Calculated properties

| Crystal | Space group | System | Functional | Remark | Result |
|---|---|---|---|---|---|
| monoclinic HfZrO4 | Pc, #7 | point defect Ge_Hf, polar orthorhombic phase, Hf and Zr in alternate (001) planes, charge -1, spin 1/2, about C1 symmetry, nucleus: Hf with 7 O at 2.07 to 2.26 Å, 3.49 Å from the atom with the most spin | HSE06 | this charge is never the stable one | integrated spin magnetization in the atom's Voronoi volume 0.007 electrons; d contribution to the site's PAW-sphere spin magnetisation 0.006 electrons |
| 4H-SiC | - | (V_C + F_C) complex, 4H polytype, charge 0, spin 1/2, on the quasi-cubic site of C and the quasi-cubic site of C, about C1 symmetry, nucleus: C with 4 Si at 1.86 to 1.89 Å, 1.86 Å from the atom with the most spin | r²SCAN on HSE06 geometries | - | integrated spin magnetization in the atom's Voronoi volume 0.031 electrons |
| α-quartz SiO2 | - | (H_i + V_Si) complex, charge 0, spin 1/2, about C1 symmetry, nucleus: Si with 4 O at 1.61 to 1.62 Å, 3.11 Å from the atom with the most spin | HSE06 | - | integrated spin magnetization in the atom's Voronoi volume 0.000 electrons |
| cubic Y2O3 | Ia-3 | vacancy of Y, charge 0, spin 1/2, on the Y site with 6 O at a mean 2.28 Å, about C2 symmetry, nucleus: Y with 6 O at 2.16 to 2.57 Å, 2.57 Å from the atom with the most spin, mean of 2 alike | HSE06 | - | integrated spin magnetization in the atom's Voronoi volume -0.001 electrons; d contribution to the site's PAW-sphere spin magnetisation -0.001 electrons |
| zinc-blende InP | F-43m | vacancy of In, charge -1, spin 1, about C2v symmetry, nucleus: In with 4 P at 2.56 Å, 4.8 Å from the atom with the most spin, mean of 6 alike | HSE06 | a lower, rearranged state exists; the ground state is unsure | integrated spin magnetization in the atom's Voronoi volume -0.001 electrons; s-orbital spin population in the atom's PAW sphere -0.001 electrons; p-orbital spin population in the atom's PAW sphere -0.002 electrons; d contribution to the site's PAW-sphere spin magnetisation 0.001 electrons |
| diamond cubic Si | Fd-3m, #227 | point defect Sc_i, charge +2, spin 1/2, about C3v symmetry, nucleus: Si with 4 Si at 2.33 to 2.48 Å and 1 Sc at 2.49 Å, 2.49 Å from the atom with the most spin | PBEsol on HSE06 geometries | - | integrated spin magnetization in the atom's Voronoi volume 0.026 electrons |
| InGaZnO4 | P2/m | Tc on Ga's site, Ga and Zn ordered in rows, charge +3, spin 1/2, about Cs symmetry, nucleus: In with 6 O at 2.11 to 2.37 Å, 3.7 Å from the atom with the most spin, mean of 2 alike | HSE06 | - | integrated spin magnetization in the atom's Voronoi volume 0.001 electrons |
| β-Si3N4 | P63/m | interstitial O, charge +1, spin 1/2, about C1 symmetry, nucleus: Si with 4 N at 1.69 to 1.80 Å, 1.8 Å from the atom with the most spin, the higher in isotropic coupling's size of 2 such | HSE06 | - | integrated spin magnetization in the atom's Voronoi volume -0.005 electrons; s-orbital spin population in the atom's PAW sphere -0.002 electrons; p-orbital spin population in the atom's PAW sphere -0.006 electrons; d contribution to the site's PAW-sphere spin magnetisation 0.001 electrons |
| bixbyite In2O3 | Ia-3, #206 | (V_In + F_O) complex, charge -1, spin 1/2, on the In site with 6 O at a mean 2.19 Å, about C1 symmetry, nucleus: In with 6 O at 2.11 to 2.27 Å, 2.27 Å from the atom with the most spin | HSE06 | this charge is never the stable one | integrated spin magnetization in the atom's Voronoi volume -0.006 electrons; s-orbital spin population in the atom's PAW sphere -0.003 electrons; p-orbital spin population in the atom's PAW sphere -0.005 electrons; d contribution to the site's PAW-sphere spin magnetisation -0.001 electrons |
| rutile SnO2 | - | point defect O_i, charge +1, spin 1/2, about C1 symmetry, nucleus: Sn with 7 O at 1.94 to 2.34 Å, 2.28 Å from the atom with the most spin | PBEsol on HSE06 geometries | - | integrated spin magnetization in the atom's Voronoi volume -0.002 electrons |
| zinc-blende SiGe | F-43m | vacancy of Ge, an ordered alloy, charge -1, spin 1/2, about Cs symmetry, nucleus: Si with 4 Ge at 2.40 to 2.43 Å, 7.52 Å from the atom with the most spin | PBEsol on HSE06 geometries | a lower, rearranged state exists; the state is in doubt; the ground state is unsure | integrated spin magnetization in the atom's Voronoi volume 0.031 electrons |
| baddeleyite-type HfO2 | - | point defect W_Hf, charge 0, spin 1, about C1 symmetry, nucleus: Hf with 7 O at 2.05 to 2.24 Å, 3.42 Å from the atom with the most spin | r²SCAN on HSE06 geometries | - | integrated spin magnetization in the atom's Voronoi volume 0.005 electrons |
| diamond-cubic Ge | - | (V_Ge + V_Ge) complex, at the measured lattice, charge -1, spin 1/2, about Cs symmetry, nucleus: Ge with 4 Ge at 2.45 to 2.50 Å, 2.5 Å from the atom with the most spin, mean of 2 alike, the lower in isotropic coupling's size of 2 such | HSE06 | this charge is never the stable one; may be spin-contaminated | integrated spin magnetization in the atom's Voronoi volume 0.048 electrons; s-orbital spin population in the atom's PAW sphere 0.003 electrons; p-orbital spin population in the atom's PAW sphere 0.022 electrons; d contribution to the site's PAW-sphere spin magnetisation 0.001 electrons |
| wurtzite GaN | P63mc | interstitial N next to interstitial N, charge +1, spin 1/2, about C1 symmetry, nucleus: Ga with 4 N at 1.85 to 2.01 Å and 2 Ga at 2.72 to 2.73 Å, 1.85 Å from the atom with the most spin | PBEsol on HSE06 geometries | - | integrated spin magnetization in the atom's Voronoi volume 0.010 electrons |
| zinc-blende GaP | - | (V_P + V_Ga) complex, charge -3, spin 1/2, about Cs symmetry, nucleus: Ga with 4 P at 2.35 to 2.37 Å, 3.95 Å from the atom with the most spin, mean of 2 alike | r²SCAN on HSE06 geometries | - | integrated spin magnetization in the atom's Voronoi volume 0.025 electrons |